Ba3OsRu2Rh3P6 (No. 22) by PET-MAD-S 1.6 (machine-learned potential) → shear modulus (VRH average) 45.91 GPa, E_VRH 117.0 GPa, highest zone-center phonon frequency of the computed cell 395.6 cm-1, mixing energy relative to BaRuRhP2 and BaOsRhP2 in the I-4m2 structure -0.989 meV atom⁻¹, Voigt-Reuss-Hill Poisson ratio ν_VRH 0.274, longitudinal sound velocity vl (polycrystalline) 4.537 km/s
LaY3Si4 (Cm) by PET-OMat-S (machine-learned potential) → shear modulus (VRH average) 55.53 GPa, E_VRH 135.1 GPa, Voigt-Reuss-Hill Poisson ratio ν_VRH 0.217, longitudinal sound velocity vl (polycrystalline) 5.694 km/s, S-wave velocity of the polycrystalline material 3.425 km/s, θD from the mean sound velocity 398.2 K
AgIn3P2Te2 (No. 115) by DFT (LDA) → shear modulus (VRH average) 20.90 GPa, E_VRH 56.03 GPa, elastic stiffness coefficient c11 90.10 GPa, elastic stiffness coefficient c12 35.09 GPa, elastic stiffness coefficient c13 49.12 GPa
ordered Rb0.5Li0.5Br (No. 71) by DFT-PBEsol → shear modulus (VRH average) 5.24 GPa, E_VRH 14.23 GPa, Voigt-Reuss-Hill Poisson ratio ν_VRH 0.359, longitudinal sound velocity vl (polycrystalline) 2.638 km/s
CaNiAgGe (No. 129) by PET-OMat-S (machine-learned potential) → shear modulus (VRH average) 14.55 GPa, E_VRH 40.01 GPa, elastic stiffness coefficient c11 84.06 GPa, elastic stiffness coefficient c12 32.12 GPa, elastic stiffness coefficient c13 44.28 GPa, elastic stiffness coefficient c33 69.35 GPa
Fe2Pt4Ni3 (No. 12) by EAM (force field) → shear modulus (VRH average) 50.74 GPa, E_VRH 140.6 GPa, Voigt-Reuss-Hill Poisson ratio ν_VRH 0.385, longitudinal sound velocity vl (polycrystalline) 4.137 km/s, S-wave velocity of the polycrystalline material 1.788 km/s, θD from the mean sound velocity 259.7 K
ordered In0.25Al0.125Ga0.625Sb0.25As0.75 (No. 42) by PET-OMat-S (machine-learned potential) → shear modulus (VRH average) 30.38 GPa, E_VRH 76.33 GPa, highest zone-center phonon frequency of the computed cell 321.3 cm-1, mixing energy relative to InAl3SbAs3 and InGa3SbAs3 in the Pmm2 structure 3.853 meV atom⁻¹, Voigt-Reuss-Hill Poisson ratio ν_VRH 0.256, Vickers hardness HV from an empirical formula 4.587 GPa
ordered AgTe0.25Se0.25S1.5 (No. 1) by PET-MAD-S 1.6 (machine-learned potential) → shear modulus (VRH average) 11.00 GPa, E_VRH 29.40 GPa, highest zone-center phonon frequency of the computed cell 373.8 cm-1, mixing energy relative to Ag2TeS3 and Ag2SeS3 in the Cc structure 1.607 meV atom⁻¹, Voigt-Reuss-Hill Poisson ratio ν_VRH 0.336, longitudinal sound velocity vl (polycrystalline) 3.011 km/s